* orthorhombic Mo₆W₅V (Immm): r2SCAN meta-GGA mean Bader charge (V) 0.82 e, mean Bader charge (W) -0.12 e, mean Bader charge (Mo) -0.04 e
* MgCoGe (P4/nmm): r2SCAN meta-GGA plasma frequency 4.50 eV, rms Fermi velocity 5.48 ×10⁵ m/s, resistivity times mean free path 13.7 ×10⁻¹⁶ Ω m², lowest plasma frequency 4.37 eV, highest plasma frequency 4.75 eV, resistivity times mean free path along best axis 12.4 ×10⁻¹⁶ Ω m²
* tetragonal Ir₄MgB₄ (P4₂/nmc): r2SCAN meta-GGA nearest neighbours (B–B) 1.90 Å, nearest neighbours (Ir–B) 2.18 Å, nearest neighbours (Mg–Ir) 2.80 Å
* orthorhombic Nb₅Ta₇ (Cmmm): r2SCAN meta-GGA mean Bader basin volume (Ta) 18.5 Å³, mean Bader basin volume (Nb) 17.4 Å³
* tetragonal Ga₄IrNi₃La₂ (P-4m2): r2SCAN meta-GGA states at the Fermi level per eV per atom of its element (La 5d) 0.77, states at the Fermi level per eV per atom of its element (La 4f) 0.091, states at the Fermi level per eV per atom of its element (Ni 3d) 0.54, states at the Fermi level per eV per atom of its element (Ir 5d) 0.41, states at the Fermi level per eV per atom of its element (Ga 4s) 0.054, states at the Fermi level per eV per atom of its element (Ga 4p) 0.51
* trigonal ZrAgLiF₆ (P-31c): HSE06 hybrid DFT calculated band gap 5.45 eV
* hexagonal NbLaB₄ (P6/mmm): r2SCAN meta-GGA unscreened plasma energy of free electrons 4.32 eV, least unscreened plasma energy over polarisations 3.24 eV, lowest plasmon 17.80 eV, sunlight absorbed by an opaque piece 43 %, daylight through a 10 nm film 20 %, width of hyperbolic range 0.00 eV
* AlB2-type ScB₂ (P6/mmm): r2SCAN meta-GGA permittivity at 633 nm (ε1) 8.5, permittivity at 633 nm (ε2) 7.4
* orthorhombic ZnNi₁₂B₅ (Immm): r2SCAN meta-GGA volume 9.1 Å³ per atom
* triclinic C₂₀H₁₇GeN (P-1): r²SCAN+rVV10 field gradient Vzz (N) -7.71 ×10²¹ V/m², field gradient's asymmetry (N) 0.16, quadrupole coupling size (N) 3.81 MHz, highest NQR line (N) 3.01 MHz, field gradient Vzz (Ge) 7.92 ×10²¹ V/m², field gradient's asymmetry (Ge) 0.11
* tetragonal Ga₂Pd₂Y (I4/mmm): r2SCAN meta-GGA resistivity times mean free path along worst axis 20.1 ×10⁻¹⁶ Ω m²
* Y2NiRh3Ga4 (P-4m2): r2SCAN meta-GGA elastic constant (C11) 159 GPa, elastic constant (C12) 111 GPa, elastic constant (C13) 125 GPa, elastic constant (C33) 174 GPa, elastic constant (C44) 36.3 GPa, elastic constant (C66) 41.1 GPa
* trigonal Ir₂RuCo₂ (P-3m1): r2SCAN meta-GGA bulk modulus 292 GPa
* monoclinic Sn₂Ga₄Sr (C2/c): r2SCAN meta-GGA interband ε2 (0.5 eV) 79, interband ε2 (0.75 eV) 80, interband ε2 (1 eV) 50, interband ε2 (1.25 eV) 40, interband ε2 (1.5 eV) 41, interband ε2 (2 eV) 33
* rhombohedral Pd₄Mg₃ (R-3): r2SCAN meta-GGA states at the Fermi level 0.38 per eV per atom
* monoclinic Be₂AgNaCl₆ (C2/c): r2SCAN meta-GGA energy above hull 24 meV/atom, cohesive energy 3.45 eV/atom, density 2.78 g/cm³